{"formula": "clean TiN(100)", "case": "tricarbonyl(trimethylenemethane)ruthenium adsorbed on a full inhibitor layer of diethyl sulfide (bound by Et2S → C2H5S* + C2H5*; 2.2 per nm²), 1.78 nm² supercell, gas pressure 10 Pa", "xc": "transition-state theory on rev-vdW-DF2//r2SCAN+rVV10", "remark": "not checked against measurements; its electronic state is in doubt; with estimated vibrations", "log10 of the equilibrium fractional coverage by the intact molecule, ignoring reactions (250 °C)": -7.5}
{"formula": "clean (110) facet of W", "case": "dimethylbis(methylcyclopentadienyl)hafnium adsorbed on a full inhibitor layer of (dimethylamino)trimethylsilane (bound by SiMe3(NMe2) → SiC5H14N* + ½ H2; 2.0 per nm²), less one molecule per cell,, 1.48 nm² supercell, gas pressure 10 Pa", "xc": "transition-state theory on rev-vdW-DF2//r2SCAN+rVV10", "remark": "not checked against measurements; with estimated vibrations", "log10 of the equilibrium fractional coverage by the intact molecule, ignoring reactions (250 °C)": 0.0}
{"formula": "wurtzite CoO(0001) with 5.7 bridging OH per nm² (a model of native cobalt oxide)", "case": "MoO2Cl2 adsorbed on a full inhibitor layer of acetylacetone (enol) (bound by Hacac + OH* → C5H7O2* + H2O; 2.8 per nm²), 1.40 nm² supercell, gas pressure 10 Pa", "xc": "transition-state theory on optB88-vdW//r2SCAN+rVV10", "remark": "not checked against measurements; this method nearly closes the oxide's gap; with estimated vibrations", "log10 of the equilibrium fractional coverage by the intact molecule, ignoring reactions (400 °C)": 0.0}
{"formula": "bare cubic-phase TaN(100) with a distortion", "case": "pentakis(dimethylamido)tantalum adsorbed on a full inhibitor layer of aniline (bound by aniline → C6H6N* + ½ H2; 3.9 per nm²), 1.54 nm² supercell, gas pressure 10 Pa", "xc": "transition-state theory on r2SCAN+rVV10", "remark": "not checked against measurements; its electronic state is in doubt; the ideal slab's distortion is peculiar to this cell; with estimated vibrations", "log10 of the equilibrium fractional coverage by the intact molecule, ignoring reactions (250 °C)": -9.7}
{"formula": "bare Cu(111)", "case": "(2,4-dimethylpentadienyl)(ethylcyclopentadienyl)ruthenium adsorbed on a full inhibitor layer of butanethiol (bound by BuSH → C4H9S* + ½ H2; 6.1 per nm²), less one molecule per cell,, 1.48 nm² cell, gas at 10 Pa", "xc": "transition-state theory on rev-vdW-DF2//r2SCAN+rVV10", "remark": "not checked against measurements; with estimated vibrations", "log10 of the equilibrium fractional coverage by the intact molecule, ignoring reactions (250 °C)": -10.6}
{"formula": "amorphous SiO2 with 4.1 OH per nm², carrying the product of O-H* + Ru(cymene)(chd) → O-Ru(cymene)(chd·H)*", "case": "H2 adsorbed, 1.45 nm² cell, gas at 10 Pa", "xc": "transition-state theory on ωB97M-V//r2SCAN+rVV10", "remark": "not checked against measurements; one patch of a glass that a learned potential made; the precursor's own reaction is doubtful; the slab has a lower form", "log10 of the equilibrium fractional coverage by the intact molecule, ignoring reactions (250 °C)": -5.9}
{"formula": "amorphous HfO2 with 6.7 OH per 100 Å² of surface", "case": "HfCl4 adsorbed on a full inhibitor layer of butyltrihydroxysilane (bound by Si(nBu)(OH)3 + OH* → SiC4H11O3* + H2O; 4.2 per nm²), 1.19 nm² supercell, gas pressure 10 Pa", "xc": "transition-state theory on r2SCAN+rVV10", "remark": "not checked against measurements; one patch of a glass that a learned potential made; the reference layer relaxed to a lower form; with estimated vibrations", "log10 of the equilibrium fractional coverage by the intact molecule, ignoring reactions (250 °C)": -8.0}
{"formula": "SiC (4H polytype, (0001) surface, one OH bound to each top Si)", "case": "tricarbonyl(2,3-dimethylbutadiene)ruthenium adsorbed, 0.98 nm² supercell, gas pressure 10 Pa", "xc": "transition-state theory on ωB97M-V//r2SCAN+rVV10", "remark": "not checked against measurements; on the hexagonally stacked one of this polytype's two terraces", "log10 of the equilibrium fractional coverage by the intact molecule, ignoring reactions (250 °C)": -8.6}